First-principles data

r2SCAN+D3(BJ) predicts that a neutral Te-on-In antisite in a sheet of AuInTe2 (32-atom simulation cell) has an IP of 4.99 eV.

MACE-MPA-0 (machine-learned potential) gives VIn3Ga in R-3m a formation energy of 0.06 eV per atom.

r2SCAN+SOC predicts that a Bi substitutional on As in monoclinic AsSb2Sc4Te in P2/m, monoclinic (substitution level 1/4) (remark: doubtful: it includes the strain energy of another functional's geometry) has an energy of substitution of 1.43 eV.

r2SCAN+D3(BJ) gives La substituting for Y in YAl6 in P4/nbm (1 in 4) a density of electronic states g(E) within roughly 0.4 eV on either side of the Fermi level of 0.262 states/eV per atom.

PBEsol+SOC gives the (110) surface of cubic CoMnRuSn in F-43m, cubic (4.3-Å-thick slab) a work function of 4.53 eV.

MEAM (force field) predicts that the (010) surface of orthorhombic Co3Fe2Mn in Cmmm, orthorhombic (8.0-Å-thick slab) has a surface energy of 2.10 J m-2.

LDA+U predicts that a Ge substitutional on vanadium in orthorhombic Mg3O8V2 in Cmce, orthorhombic (substitution level 1/4) has a net magnetic moment of the simulation cell (spin only) of 1 Bohr magnetons and a largest local magnetic moment (spin contribution) of 0.295 Bohr magnetons.

LDA predicts that a neutral interstitial H atom in monoclinic GeHfO8Ti2 in Pm, monoclinic (24-atom host supercell, chemical potentials taken from the elemental phases) (remark: doubtful: it includes the strain energy of another functional's geometry) has a ΔEf of 0.62 eV.

MS-B86bl predicts that a Ta substitutional on Cr in A15 Cr3Ir (substitution level 1/24) (remark: doubtful: it includes the strain energy of another functional's geometry) has an energy of substitution of -0.33 eV.

r2SCAN+D3(BJ) gives a neutral Ti-site vacancy in orthorhombic O4TiV in Pmc21, orthorhombic (24-atom host supercell, chemical potentials taken from the elemental phases) (remark: doubtful: it includes the strain energy of another functional's geometry) a ΔEf of 9.90 eV.

LAK predicts that a 2D sheet of monoclinic BiSbSnTe4 in P2/m, monoclinic (number of layers: 1) has an electron affinity of 4.02 eV.

optB88-vdW predicts that the (110) surface of Ta4WRu in P4/mmm (6.8 Å film) has a density of electronic states g(E) within roughly 0.2 eV on either side of the Fermi level of 1.150 states/eV per atom.

HSE06 gives a neutral Sn-site vacancy in orthorhombic Au2Ca5Sn in Fmmm, orthorhombic (32-atom host supercell, chemical potentials taken from the elemental phases) (remark: doubtful: it includes the strain energy of another functional's geometry) a ΔEf of 2.26 eV.

PBEsol gives the (110) surface of tetragonal Cr4V5 in I4/mmm, tetragonal (6.1-Å-thick slab) a surface energy of 3.15 J m-2.

r²SCAN predicts that the (10-10) surface of hexagonal Fe3SiV2 in P63/mmc, hexagonal (4.0-Å-thick slab) (remark: doubtful) has a surface energy of 2.78 J m-2.

PBEsol gives Cd3ZnS3Te in R3m (remark: doubtful) a mean electronic dielectric constant ε∞ of 7.452 and a n∞ (orientational average) of 2.730.

PBEsol gives the (100) surface of triclinic FeNi3Pd in P-1, triclinic (8.2-Å-thick slab) a work function of 4.72 eV.

vdW-DF3-opt1 predicts that Mo substituting for Zr (8-fold site) in Zr5Si3N in P63/mcm (1 in 20) has a density of electronic states g(E) within roughly 0.4 eV on either side of the Fermi level of 0.411 states/eV per atom.

PET-OMAD-S (machine-learned potential) predicts that orthorhombic Al3AsIn2P4 in Imm2, orthorhombic has a volume per atom of 22.7 Å³/atom.

r2SCAN+D3(BJ) predicts that a 2D sheet of trigonal BrRhTe in P3m1, trigonal (N = 3 layers) (remark: doubtful) has an IP of 4.03 eV.

PBEsol predicts that In5GeSeS3 in Cm has a volume per atom of 22.3 Å³/atom.

PBEsol predicts that an In substitutional on Cu (site 1 of 2) in orthorhombic Cu3O4Sr in Cmmm, orthorhombic (substitution level 1/12) has a unit-cell edge length a of 5.506 Å, a b of 10.92 Å, a c-axis length of 3.555 Å, an average distance from the impurity site to the 4 nearest atoms of 2.139 Å and a per-atom volume change ΔV/V0 of 1.636 %.

PET-MAD-S 1.6 (machine-learned potential) predicts that the (010) surface of monoclinic Ag5Cu in Cm, monoclinic (7.1-Å-thick slab) has a surface energy of 1.13 J m-2.

PBEsol gives tetragonal BIn2Sb3 in I-4m2, tetragonal a Debye temperature from elastic constants of 212.3 K.

AM05 gives a Cl substitutional on P in orthorhombic GaPSr in Pnma, orthorhombic (substitution level 1/8) (remark: doubtful: it includes the strain energy of another functional's geometry) an energy of substitution of -0.37 eV.

r²SCAN gives the (110) surface of tetragonal TeY5 in P4/mmm, tetragonal (5.4-Å-thick slab) a density of electronic states g(E) within roughly 0.2 eV on either side of the Fermi level of 1.323 states/eV per atom.

vdW-DF predicts that a neutral Ga-site vacancy in cubic Ga2NTi3 in P4132, cubic (24-atom host supercell, chemical potentials taken from the elemental phases) (remark: doubtful: it includes the strain energy of another functional's geometry) has a ΔEf of 1.57 eV.

r2SCAN+rVV10+SOC predicts that the (001) surface of monoclinic Br4CaRb2 in C2/m, monoclinic (8.1-Å-thick slab) has an IP of 5.80 eV.

r²SCAN gives the (110) surface of Mg2RhAu in Fm-3m (4.5 Å film) a work function of 3.85 eV.

r²SCAN gives the (100) surface of orthorhombic AgIn5La6 in Cmmm, orthorhombic (8.2-Å-thick slab) a density of electronic states g(E) within roughly 0.2 eV on either side of the Fermi level of 1.187 states/eV per atom.

optB88-vdW predicts that a neutral O self-interstitial in trigonal K3O9Ta2Zr in P-3m1, trigonal (45-atom host supercell, chemical potentials taken from the elemental phases) (remark: doubtful: it includes the strain energy of another functional's geometry) has a ΔEf of 1.26 eV.

r²SCAN predicts that P substituting for O in Cs2RbOCl in Cmcm (1 in 6) has a unit-cell edge length a of 4.463 Å, a b of 15.15 Å, a c-axis length of 10.70 Å, an average distance from the impurity site to the 6 nearest atoms of 3.354 Å and a per-atom volume change ΔV/V0 of 7.021 %.